Computed values

1. short-circuited CoSi2(001)/Hf0.5Zr0.5O2(001)/CoSi2(001) capacitor with a ferroelectric Pca2_1 film and Si-terminated electrodes, 12 cation planes thick, ordered alloy, fluorite-type CoSi2 strained to fit the film, abrupt single-domain model, polarization counted from cubic fluorite: PBEsol on r²SCAN+rVV10 geometries (remark: the same calculation in r2SCAN+rVV10 missed its lab check; the electrode is strained by up to 5.1%; includes any change in the interface's bonding) change in the electron barrier on polarization switching (pointing away from the electrode minus toward it) 0.01 eV
2. short-circuited SrRuO3/PbTiO3/SrRuO3 (001) capacitor with a tetragonal P4mm film and SrO-terminated electrodes, 17 cation planes thick, ending in TiO2, cubic perovskite SrRuO3 strained to fit the film, abrupt single-domain model, with Sn in place of all the outermost cations at its top interface, at the bottom electrode: spin-polarized r²SCAN+rVV10 on geometries relaxed without spin (remark: the same calculation in r2SCAN+rVV10 missed its lab check; sensitive to spin; a band edge is near the Fermi level in r2SCAN+rVV10, so carriers may spill into the film; carriers spilled into the film in r2SCAN+rVV10, so barriers and fields reflect a pinned band edge, not the interface; includes any change in the interface's bonding) change in the electron barrier on polarization switching (pointing away from the electrode minus toward it) 1.33 eV
3. (001)-oriented polar orthorhombic Hf0.5Zr0.5O2 (space group Pca2_1) between short-circuited (110)-oriented tungsten electrodes, 8 cation planes thick, ordered alloy, at -1% biaxial strain, bcc W strained to fit the film, abrupt single-domain model, polarization counted from cubic fluorite: PBEsol on r²SCAN+rVV10 geometries (remark: the same calculation in r2SCAN+rVV10 missed its lab check; includes any change in the interface's bonding) change in the electron barrier on polarization switching (pointing away from the electrode minus toward it) -0.19 eV
4. wurtzite-type AlN(0001) capacitor with Ti-terminated TiN(111) electrodes at zero bias, 10 cation planes thick, rock-salt TiN strained to fit the film, abrupt single-domain model: spin-polarized r²SCAN+rVV10 on geometries relaxed without spin (remark: the same calculation in r2SCAN+rVV10 missed its lab check; sensitive to spin; includes any change in the interface's bonding) change in the electron barrier on polarization switching (pointing away from the electrode minus toward it) -0.24 eV
5. (001)-oriented polar orthorhombic Hf0.5Zr0.5O2 (space group Pca2_1) between short-circuited (110)-oriented molybdenum electrodes, 8 cation planes thick, ordered alloy, bcc Mo strained to fit the film, abrupt single-domain model, polarization counted from cubic fluorite, with 1 O removed for each outermost cation at its top interface, at the bottom electrode: LDA on r²SCAN+rVV10 geometries (remark: the same calculation in r2SCAN+rVV10 missed its lab check; includes any change in the interface's bonding) change in the electron barrier on polarization switching (pointing away from the electrode minus toward it) -0.09 eV
6. (111)-oriented polar orthorhombic Hf0.5Zr0.5O2 (space group Pca2_1) between short-circuited (0001)-oriented ruthenium electrodes, 6 cation planes thick, ordered alloy, hcp Ru strained to fit the film, abrupt single-domain model, polarization counted from cubic fluorite, with Al in place of all the outermost cations and 1/2 O removed for each outermost cation at its top interface, at the bottom electrode: RPBE on r²SCAN+rVV10 geometries (remark: the same calculation in r2SCAN+rVV10 missed its lab check; includes any change in the interface's bonding) change in the electron barrier on polarization switching (pointing away from the electrode minus toward it) -0.16 eV
7. MFM capacitor at V = 0 (film: Pca21 Hf0.5Zr0.5O2 (001), both electrodes: TiN (111) with Ti termination), 8 cation planes thick, ordered alloy, rock-salt TiN strained to fit the film, abrupt single-domain model, polarization counted from cubic fluorite, with 1/2 O removed for each outermost cation at its top interface, at the bottom electrode: RPBE on r²SCAN+rVV10 geometries (remark: the same calculation in r2SCAN+rVV10 missed its lab check; includes any change in the interface's bonding) change in the electron barrier on polarization switching (pointing away from the electrode minus toward it) 0.30 eV